Simulation summary

formula  symmetry  case  method  remark  result  experiment
4H-SiC  P63mc  +2% uniaxial strain along [11-20], other dimensions held  HSE03  -  computed smallest direct gap 4.147 eV  unstrained SiC (3C, F-43m): smallest direct gap = 6.0 eV (298 K)
VZrN2  P4/mmm  -  DFT-r2SCAN  doubtful  spin polarisation of the electronic states near the Fermi level 47.79 %; maximum local spin moment 1.795 μB  -
polydymite (Ni3S4)  -  -  DFT (LDA)  -  computed band gap 0.00 eV  -
In2B3N3P2  Cm  under 5 GPa pressure  rVV10  -  directionally averaged hole effective mass (harmonic mean) 0.647 m0  -